{"compound": "Sr2ZnAl3 intermetallic", "space_group": "Cm", "method": "DFT-r2SCAN", "D(EF) [per eV per atom]": 0.37}
{"compound": "FeCo2", "space_group": "C2/m", "method": "DFT-r2SCAN", "D(EF) [per eV per atom]": 0.67}
{"compound": "bismuth manganese ruthenium oxide (Bi2MnRuO8)", "space_group": "Cmmm", "method": "r2SCAN+U", "D(EF) [per eV per atom]": 0.16}
{"compound": "C1 Ca2 Ge2 Os2", "space_group": "C2/m", "method": "DFT-r2SCAN", "D(EF) [per eV per atom]": 0.33}
{"compound": "Zr2Zn2Ga", "space_group": "C2/m", "method": "DFT-r2SCAN", "D(EF) [per eV per atom]": 0.42}
{"compound": "TiNb2Ir intermetallic", "space_group": "P4_2/mmc", "method": "DFT-r2SCAN", "D(EF) [per eV per atom]": 0.55}
{"compound": "Sr2Au3Zn4Sn intermetallic", "space_group": "P-4m2", "method": "DFT-r2SCAN", "D(EF) [per eV per atom]": 0.44}
{"compound": "La2ScPt3Al4", "space_group": "P-4m2", "method": "DFT-r2SCAN", "D(EF) [per eV per atom]": 0.66}
{"compound": "ordered Zr0.25Ti0.75Sb", "space_group": "R3", "method": "DFT-r2SCAN", "D(EF) [per eV per atom]": 0.51}
{"compound": "La2RuCuZn", "space_group": "P21/m", "method": "DFT-r2SCAN", "D(EF) [per eV per atom]": 0.66}
{"compound": "Y2Sc5Ir3 intermetallic", "space_group": "Cmc2_1", "method": "DFT-r2SCAN", "D(EF) [per eV per atom]": 1.01}
{"compound": "HfRh2Ag intermetallic", "space_group": "P4/mmm", "method": "DFT-r2SCAN", "D(EF) [per eV per atom]": 0.85}